Hf-Pt-In compound Hf6PtIn2 in P-62m, neutral point defect v_{Hf} (13-fold site), 27-atom cell / PBEsol / density of electronic states g(E) within roughly 0.4 eV on either side of the Fermi level: 0.864 states/eV per atom
thortveitite-type lutetium pyrosilicate, point defect Li_{Si}, 1 in 6 / r2SCAN+D3(BJ) / ΔE_sub: 11.06 eV
Pd-Ga-Sn compound PdGa3Sn in P2_1/m, (010) surface plane, 3.9 Å film / HSEsol (remark: doubtful: it includes the strain energy of another functional's geometry) / γ_surf: 0.75 J/m^2
sodium silver iodide Na4AgI5 in R-3m / RS-DDH / computed largest energy gap near the Fermi level: 4.601 eV / computed highest occupied to lowest unoccupied eigenvalue gap: 4.601 eV
yttrium scandium gallium nitride Y2Sc2GaN5 in R3m, point defect P_{N} (next to 3 Ga and 3 Y), 1 in 15 / r2SCAN / lattice parameter a: 3.356 Å / c-axis length: 40.26 Å / doped-site bond distance d_avg, averaged over the 6 nearest neighbours: 2.614 Å / ΔV/V (per-atom volumes): 5.856 %
hexagonal lanthana in P-3m1, point defect Ti_{La}, 1 in 18 / PBEsol / total spin moment ms of the cell: 0.998 μB / maximum local spin moment: 0.505 μB
Hf-Ti-Ta-Pd compound HfTiTaPd in P4mm, (110) surface plane, 11.4 Å film / r2SCAN+SOC (remark: doubtful: it includes the strain energy of another functional's geometry) / γ_surf: 2.14 J/m^2
YScAsTe in Cm / r2SCAN+D3(BJ)-ATM+SOC (remark: doubtful: it includes the strain energy of another functional's geometry) / formation energy from the elements: -1.65 eV atom⁻¹
Ga8P3As4Sb in Pm, neutral point defect P_{As} (site 3 of 4), 32-atom cell / HSE06 / computed largest energy gap near the Fermi level: 1.146 eV / computed highest occupied to lowest unoccupied eigenvalue gap: 1.146 eV
tungsten molybdenum vanadium telluride WMo2VTe8 in P3m1 / PBEsol (remark: doubtful: the moment doesn't fit the electron count, so bands are partly filled on this k-mesh) / maximum local spin moment: 1.222 μB
Cs2GeBr6 in Fm-3m / OFR2 (remark: doubtful) / reciprocal of the direction-averaged inverse hole effective mass: 1.630 m0
In6AsSb5 in P4mm, point defect Cd_{In} (next to 2 In and 8 Sb), 1 in 12 / PET-MAD-S 1.6 (machine-learned potential) / ΔE_sub: 0.05 eV
RhKSeS in C2/m / r2SCAN / formation energy from the elements: -0.90 eV atom⁻¹
rock salt thulium monosulfide(001), 5.5 Å film / r2SCAN / E_vac − EF: 1.88 eV
ε-indium monoselenide, point defect Pd_{Se} (site 1 of 2), 1 in 16 / HSE06 (remark: doubtful: it includes the strain energy of another functional's geometry) / ΔE_sub: 1.69 eV
calcium chromium niobium oxide Ca2CrNbO6 in P2_1/c, (010) surface plane, 8.2 Å film / r2SCAN+rVV10 (remark: not the ground state) / E_vac − E_VBM: 4.76 eV
copper cobalt titanium selenide CuCoTiSe4 in Imma / PBEsol / formation energy from the elements: -0.60 eV atom⁻¹
alpha-lead(IV) oxide, point defect Ga_{Pb}, 1 in 8 / AM05 (remark: doubtful) / total spin moment ms of the cell: 0.000 μB / maximum local spin moment: 0.000 μB
Pt4S2Se3Te3, point defect Sb_{Te} (site 1 of 3) in a sheet, 1 in 6 / rVV10 / ΔE_sub: -0.02 eV
cesium mercury phosphide Cs4HgP2 in R-3m, (11-20) surface plane, 9.2 Å film / HSE06 / γ_surf: 0.23 J/m^2
cadmium mercury selenide Cd3Hg2Se5 in Cm / r2SCAN / lattice parameter a: 14.42 Å / unit-cell edge length b: 4.355 Å / c-axis length: 10.66 Å
Ca-Pd-Zn compound CaPdZn11 in P-1, point defect Cu_{Zn} (next to 1 Ca, 1 Pd and 12 Zn), 1 in 22 / HSE06 / density of electronic states g(E) within roughly 0.4 eV on either side of the Fermi level: 0.290 states/eV per atom
Pd-Cu-Bi compound Pd14CuBi in Amm2 / BEEF-vdW / density of electronic states g(E) within roughly 0.4 eV on either side of the Fermi level: 1.359 states/eV per atom
Rh-Co-Ni-Al compound RhCo3Ni2Al6 in C2/m, (001) surface plane, 6.1 Å film / r2SCAN (remark: doubtful) / E_vac − EF: 4.84 eV